{"formula": "cesium niobium tungsten oxide CsNbWO6", "sg": "#9", "xc": "r²SCAN", "largest squared coupling factor of the longitudinal thickness mode [%]": 31.9, "maximum longitudinal piezoelectric strain coefficient [pC/N]": 63.0, "piezoelectric coefficient e33 along the direction of its maximum [C/m²]": 5.01, "maximum e31,f [C/m²]": 5.60, "largest g33 over all crystal orientations [mV m/N]": 74.8, "largest ratio of the squared effective piezoelectric coefficient e31,f to the absolute permittivity [GPa]": 51.8}
{"formula": "Na4Al3Ge3O12I", "sg": "P-43n", "xc": "r²SCAN", "largest squared coupling factor of the longitudinal thickness mode [%]": 1.8, "maximum longitudinal piezoelectric strain coefficient [pC/N]": 4.8, "piezoelectric coefficient e33 along the direction of its maximum [C/m²]": 0.30, "maximum e31,f [C/m²]": 0.26, "largest g33 over all crystal orientations [mV m/N]": 95.4, "largest ratio of the squared effective piezoelectric coefficient e31,f to the absolute permittivity [GPa]": 1.4}
{"formula": "chalcopyrite NaPN2", "sg": "#122", "xc": "r²SCAN", "largest squared coupling factor of the longitudinal thickness mode [%]": 3.3, "maximum longitudinal piezoelectric strain coefficient [pC/N]": 5.5, "piezoelectric coefficient e33 along the direction of its maximum [C/m²]": 0.91, "maximum e31,f [C/m²]": 1.61, "largest g33 over all crystal orientations [mV m/N]": 60.2, "largest ratio of the squared effective piezoelectric coefficient e31,f to the absolute permittivity [GPa]": 23.7}
{"formula": "KSbP2S6", "sg": "P21", "xc": "r2SCAN+rVV10", "largest squared coupling factor of the longitudinal thickness mode [%]": 5.1, "maximum longitudinal piezoelectric strain coefficient [pC/N]": 21.7, "piezoelectric coefficient e33 along the direction of its maximum [C/m²]": 0.84, "maximum e31,f [C/m²]": 0.60, "largest g33 over all crystal orientations [mV m/N]": 74.0, "largest ratio of the squared effective piezoelectric coefficient e31,f to the absolute permittivity [GPa]": 1.7}
{"formula": "K4Nb3SbO12", "sg": "R3m", "xc": "r²SCAN", "largest squared coupling factor of the longitudinal thickness mode [%]": 19.0, "maximum longitudinal piezoelectric strain coefficient [pC/N]": 20.4, "piezoelectric coefficient e33 along the direction of its maximum [C/m²]": 4.62, "maximum e31,f [C/m²]": 2.60, "largest g33 over all crystal orientations [mV m/N]": 48.0, "largest ratio of the squared effective piezoelectric coefficient e31,f to the absolute permittivity [GPa]": 15.8}
{"formula": "RbIO3", "sg": "#160", "xc": "r²SCAN", "largest squared coupling factor of the longitudinal thickness mode [%]": 29.2, "maximum longitudinal piezoelectric strain coefficient [pC/N]": 24.6, "piezoelectric coefficient e33 along the direction of its maximum [C/m²]": 1.07, "largest g33 over all crystal orientations [mV m/N]": 296.1, "dh [pC/N]": 26.4, "maximum shear-mode piezoelectric charge coefficient [pC/N]": 38.8}
{"formula": "cubic KBH4", "sg": "F-43m", "xc": "r²SCAN", "largest squared coupling factor of the longitudinal thickness mode [%]": 0.2, "maximum longitudinal piezoelectric strain coefficient [pC/N]": 2.8, "piezoelectric coefficient e33 along the direction of its maximum [C/m²]": 0.05, "maximum e31,f [C/m²]": 0.05, "largest g33 over all crystal orientations [mV m/N]": 68.0, "largest ratio of the squared effective piezoelectric coefficient e31,f to the absolute permittivity [GPa]": 0.1}
{"formula": "PbGa2GeS6", "sg": "#1", "xc": "r2SCAN+rVV10", "largest squared coupling factor of the longitudinal thickness mode [%]": 14.9, "piezoelectric coefficient e33 along the direction of its maximum [C/m²]": 0.85}
{"formula": "TiPN3", "sg": "#38", "xc": "r²SCAN", "largest squared coupling factor of the longitudinal thickness mode [%]": 3.5, "maximum longitudinal piezoelectric strain coefficient [pC/N]": 13.1, "piezoelectric coefficient e33 along the direction of its maximum [C/m²]": 1.92, "maximum e31,f [C/m²]": 2.48, "largest g33 over all crystal orientations [mV m/N]": 54.6, "largest ratio of the squared effective piezoelectric coefficient e31,f to the absolute permittivity [GPa]": 19.9}
{"formula": "K2NbO3F", "sg": "I4mm", "xc": "r2SCAN+rVV10", "largest squared coupling factor of the longitudinal thickness mode [%]": 4.8, "maximum longitudinal piezoelectric strain coefficient [pC/N]": 13.2, "piezoelectric coefficient e33 along the direction of its maximum [C/m²]": 0.57, "maximum e31,f [C/m²]": 0.63, "largest g33 over all crystal orientations [mV m/N]": 103.2, "largest ratio of the squared effective piezoelectric coefficient e31,f to the absolute permittivity [GPa]": 1.9}
{"formula": "iodide sodalite (Na4Al3Si3O12I)", "xc": "r²SCAN", "largest squared coupling factor of the longitudinal thickness mode [%]": 2.1, "maximum longitudinal piezoelectric strain coefficient [pC/N]": 4.6, "piezoelectric coefficient e33 along the direction of its maximum [C/m²]": 0.33, "maximum e31,f [C/m²]": 0.29, "largest g33 over all crystal orientations [mV m/N]": 95.2, "largest ratio of the squared effective piezoelectric coefficient e31,f to the absolute permittivity [GPa]": 1.8}
{"formula": "RhO(OH)", "sg": "#31", "xc": "r²SCAN", "largest squared coupling factor of the longitudinal thickness mode [%]": 1.3, "maximum longitudinal piezoelectric strain coefficient [pC/N]": 1.6, "piezoelectric coefficient e33 along the direction of its maximum [C/m²]": 0.74, "maximum e31,f [C/m²]": 0.54, "largest g33 over all crystal orientations [mV m/N]": 12.2, "largest ratio of the squared effective piezoelectric coefficient e31,f to the absolute permittivity [GPa]": 2.6}
{"formula": "strontium zinc oxide SrZn2O3", "sg": "#36", "xc": "r²SCAN", "largest squared coupling factor of the longitudinal thickness mode [%]": 7.9, "maximum longitudinal piezoelectric strain coefficient [pC/N]": 16.4, "piezoelectric coefficient e33 along the direction of its maximum [C/m²]": 1.20, "maximum e31,f [C/m²]": 1.42, "largest g33 over all crystal orientations [mV m/N]": 123.4, "largest ratio of the squared effective piezoelectric coefficient e31,f to the absolute permittivity [GPa]": 18.5}
{"formula": "CaNbO3(OH)", "sg": "#7", "xc": "r²SCAN", "largest squared coupling factor of the longitudinal thickness mode [%]": 18.8, "maximum longitudinal piezoelectric strain coefficient [pC/N]": 28.6, "piezoelectric coefficient e33 along the direction of its maximum [C/m²]": 3.84, "maximum e31,f [C/m²]": 3.25, "largest g33 over all crystal orientations [mV m/N]": 99.4, "largest ratio of the squared effective piezoelectric coefficient e31,f to the absolute permittivity [GPa]": 29.0}
{"formula": "potassium technetium hydride K2TcH9", "sg": "#189", "xc": "r²SCAN", "largest squared coupling factor of the longitudinal thickness mode [%]": 1.1, "maximum longitudinal piezoelectric strain coefficient [pC/N]": 9.1, "piezoelectric coefficient e33 along the direction of its maximum [C/m²]": 0.15, "maximum e31,f [C/m²]": 0.23, "largest g33 over all crystal orientations [mV m/N]": 137.0, "largest ratio of the squared effective piezoelectric coefficient e31,f to the absolute permittivity [GPa]": 0.8}
{"formula": "LuCuS2", "sg": "P3m1", "xc": "r²SCAN", "largest squared coupling factor of the longitudinal thickness mode [%]": 0.9, "maximum longitudinal piezoelectric strain coefficient [pC/N]": 4.3, "piezoelectric coefficient e33 along the direction of its maximum [C/m²]": 0.43, "maximum e31,f [C/m²]": 0.36, "largest g33 over all crystal orientations [mV m/N]": 32.9, "largest ratio of the squared effective piezoelectric coefficient e31,f to the absolute permittivity [GPa]": 1.0}